{"compound": "cesium rhodium uranium oxide (Cs₂RhU₃O₁₂)", "space_group": "R3̄m, No. 166", "method": "r2SCAN", "Rh–O nearest-neighbor distance [Å]": 1.97, "U–O nearest-neighbor distance [Å]": 2.00, "Cs–O nearest-neighbor distance [Å]": 3.34}